First-principles data

interstitial hydrogen in amorphous indium gallium zinc oxide (In:Ga:Zn = 2:1:1), simulation cell of 171 atoms, sample ID 4, Fermi level at the conduction band bottom, energies vs. ½H2 / DFT-HSE06 (remark: a learned potential made the glass; not checked against measurements) / lowest defect formation energy over all sites, charge state +1 -1.19 eV / formation energy at the most stable site in charge state -1 (hydride only at charge -1) 0.63 eV
splitting of chemisorbed CH3N into adsorbed CH2N and a hydrogen adatom on Si-terminated Mo5Si3(110) / optB88-vdW//rev-vdW-DF2 (remark: not checked against measurements) / reaction energy with each species adsorbed separately 0.32 eV
AlN(0001) with 0.75 ML NH2 and 0.25 ML NH3 on the surface Al atoms, after the reaction N-H* + MoOCl4 → N-MoOCl3* + HCl, reaction MoOCl3* + H2 → MoHCl3(OH)*, 1.00 nm² supercell / r2SCAN+rVV10 (remark: the polar slab has an unscreened field; the precursor's own reaction is doubtful; the reference surface relaxed to a lower form) / q_B(reacting Mo, TS) from Bader charge analysis 2.33 e / q_B(reacting O, TS) from Bader charge analysis -1.00 e
amorphous InGaZnO4 (cooled at 270 K/ps), O atom (bonded to 2 In and 1 Zn; 3.11 Å from the defect) at an O vacancy holding one H (charge +1; as H on metal; the missing O was bonded to 2 In and 1 Zn; nearest metals Zn at 1.9 Å, In at 2.1 Å, In at 2.3 Å, Ga at 3.2 Å and Ga at 3.3 Å) / HSE06 on r2SCAN geometries (remark: such values missed their lab check; a learned potential made the glass) / C_Q (e²qQ/h) of ¹⁷O 6.20 MHz
Ga2O3 (amorphous), O atom (bonded to 3 Ga; 3.83 Å from the defect) at interstitial H (charge -1; as a hydroxyl; nearest metals Ga at 2.5 Å, Ga at 2.6 Å, Ga at 2.6 Å, Ga at 2.7 Å and Ga at 3.0 Å) / DFT-r2SCAN (remark: such values missed their lab check; a learned potential made the glass; metals trap two of the electrons, and in HSE06 such forms are almost never as stable as charge +1) / C_Q (e²qQ/h) of ¹⁷O 5.48 MHz / quadrupolar asymmetry parameter η_Q 0.08
3-layer stack of GaS in AbbA CaaC AbbA stacking, anion positions in capital letters, lowest atomic plane first / r2SCAN+rVV10 (remark: not checked against measurements) / atom-averaged electrostatic potential of layer 2 minus that of layer 1 (counting from the bottom) 16.5 mV / transferred electron density Δn from layer 1 (lower) to layer 2 (upper) -0.54 ×10¹² cm⁻² / atom-averaged electrostatic potential of layer 3 minus that of layer 2 (counting from the bottom) -16.5 mV / transferred electron density Δn from layer 2 (lower) to layer 3 (upper) 0.54 ×10¹² cm⁻²
5-layer WS2 with AbA BcB AbA CaC AcA stacking, anion positions in capital letters, lowest atomic plane first / r2SCAN+rVV10 / interlayer distance between the facing atomic planes of layers 1 and 2 from the bottom 3.128 angstrom / interlayer distance between the facing atomic planes of layers 2 and 3 from the bottom 3.118 angstrom / interlayer distance between the facing atomic planes of layers 3 and 4 from the bottom 3.119 angstrom / interlayer distance between the facing atomic planes of layers 4 and 5 from the bottom 3.136 angstrom
reaction Ru(PF3)5(g) + 15 chd(g) → Ru(s) + 15 C6H6(g) + 5 PH3(g) + 15 HF(g), chd: 1,3-cyclohexadiene / ωB97M-V with measured sublimation enthalpies (remark: this method missed its lab check) / ΔH_rxn(298 K) 6.02 eV
AlCu (C2/m, no. 12), magnesium atom occupying an aluminum lattice site, 4i Wyckoff site of Al, closest atom Cu at a distance of 2.43 Å, unit cell with β = 125° / LAK + defect scattering theory (remark: not checked against measurements) / direction-averaged residual resistivity per atomic percent in the dilute limit 2.09 μΩ cm per at.%
CHC on the (111) surface of rhodium precovered with 6.0 CH3C species per nm², surface cell area 1.01 nm² / optB88-vdW//rev-vdW-DF2 (remark: the same calculation in rev-vdW-DF2 missed its lab check on clean surfaces) / formation energy with CH4(g) and H2(g) as reference states 2.97 eV / change in adsorbate binding energy from the clean surface (positive = weakened, negative = strengthened) 0.40 eV
OH-functionalized amorphous SiO2 (4.1 groups/nm²), reaction O-H* + Si2H6 → O-SiH2(SiH3)* + H2 (first ligand exchange), 1.45 nm² supercell / HSE06-D3(BJ)//r2SCAN+rVV10 (remark: one patch of a glass that a learned potential made) / theoretical thin-slab E_g including surface states prior to reaction 7.32 eV / highest occupied level of the slab relative to the vacuum level before the reaction -9.09 eV / slab ε_LUMO referenced to the vacuum level (before reaction) -1.78 eV / theoretical thin-slab E_g at the TS including surface states 5.07 eV / theoretical final-state band gap E_g of the thin slab (with surface states, without any gas-phase product) 6.35 eV / position of the slab's highest filled level on the vacuum scale following the reaction and release of any volatile product -8.05 eV
Si (elemental silicon) (Fd-3m, no. 227), Si PKA, E_PKA = 14.3 eV, one run, T = 0 K, 144 atoms, CN = 4 (Si), initial velocity along [-1 -0.48 0.9], 16° off the PKA→bonded neighbor vector, impact parameter b = 0.7 Å to Si 2.3 Å ahead / r2SCAN molecular dynamics / E_kin of the PKA at 3.43 fs 13.28 eV / E_kin of the PKA at 5.83 fs 10.98 eV / E_kin of the PKA at 8.54 fs 6.98 eV / E_kin of the PKA at 12.15 fs 2.73 eV / E_kin of the PKA at 17.54 fs 1.82 eV / E_kin of the PKA at 25.16 fs 1.68 eV